[r2SCAN on HSE06 geometries] C in Fd-3m, S on C's site next to a vacancy of C, charge -1, spin 1/2, about D3d symmetry, nucleus: C with 4 C at 1.53 to 1.55 Å, 4.08 Å from the atom with the most spin, mean of 12 alike (remark: in a test radical the isotropic part was over 25% off the all-electron value): carbon-13 contact hyperfine coupling = 4.77 MHz, anisotropic ¹³C HFC A_aniso (A∥ = A_iso + 2A_aniso) = 0.41 MHz